Computed values

densified a-SiO$_{2}$, one He atom, at one cell's bottleneck, in a ring of 8 Si and 8 O atoms, centred 1.91 Å from the nearest atom of the undisturbed glass, closest contact He to O 2.16 Å / rev-vdW-DF2 on r2SCAN+rVV10 geometries (remark: not checked against measurements; the glass is a bond-switching model) / gas permeation barrier, taken as the maximum insertion energy along the easiest path through the glass with respect to the free gas 0.60 eV / overall diffusion barrier along the optimal minimum-energy path (MEP) through the glass, referenced to the lowest-energy site 0.65 eV
hafnium oxide HfO$_{2}$ (Pca2$_{1}$), Cd-on-Hf substitution / DFT-HSE06 (remark: this charge state isn't settled) / nearest-neighbour Cd–O distance, charge state -2 2.13 angstrom / Cd displacement from the ideal lattice site, charge state -2 0.08 angstrom
reaction 2 BiI$_{3}$(s) = Bi$_{2}$I$_{6}$(g), layered structure, space group R-3, 2 formula units per primitive cell / PBE0-D4//rev-vdW-DF2 (remark: the same calculation in rev-vdW-DF2 missed its lab check on differences between like compounds) / static sublimation energy without vibrational contributions 269.9 kJ/mol / enthalpy change on sublimation at 298 K 265.0 kJ/mol
In-doped wurtzite AlN with In on 8.33% of cation sites, (0001) film at +3% biaxial strain, one quasi-random Al44In4N48 cell, lowest unconstrained path found for polarization reversal in 48 formula units / DFT (LDA) (remark: not checked against measurements) / polarisation switching barrier 78.7 meV per formula unit